{"compound": "(111) surface of silicon with one F atop every top-layer Si atom", "system": "etch step (*Si)SiF3 + F2(g) → *SiF + SiF4(g) (F2 breaking the last Si-Si back bond; once the site has reacted with 2 F2), 1.15 nm² cell", "method": "rev-vdW-DF2//r2SCAN+rVV10", "remark": "r2SCAN+rVV10 missed its lab check on barriers; a higher saddle may lie on the way; a lower path may exist; an adsorbed atom starts beneath the surface; other bonds change too; the etchant has already bound at the start; the saddle may be that of another motion", "activation barrier (from an intermediate) [eV]": 1.29, "transition-state energy (relative to the separated reactants) [eV]": 0.12}
{"compound": "a-SiO₂ with a surface OH coverage of 4.1 per nm²", "system": "reaction ethanedithiol → C2H5S2* + H* (by S-H scission, opening one of the surface's Si-O bonds; ethanedithiol = 1,2-ethanedithiol), 1.45 nm² cell", "method": "optB88-vdW//r2SCAN+rVV10", "remark": "r2SCAN+rVV10 missed its lab check on barriers; one patch of a glass that a learned potential made; the slab has a lower form", "activation barrier (from the adsorbed state) [eV]": 1.55, "transition-state energy (relative to the separated reactants) [eV]": 0.47}
{"compound": "clean Si(001)-2x1, Ge top layer", "system": "reaction SiHCl3(g) → SiHCl2* + Cl* (dissociative adsorption; the two halves go to the two atoms of one dimer) at whichever two nearby dimer atoms give the lowest path (bare Ge and bare Ge), 2.36 nm² cell", "method": "HSE06-D3(BJ)//r2SCAN+rVV10", "remark": "r2SCAN+rVV10 missed its lab check on barriers", "activation barrier (from the adsorbed state) [eV]": 0.37, "transition-state energy (relative to the separated reactants) [eV]": -0.19, "reverse barrier [eV]": 1.72, "overall barrier (largest rise from any state to a later one) [eV]": 0.37}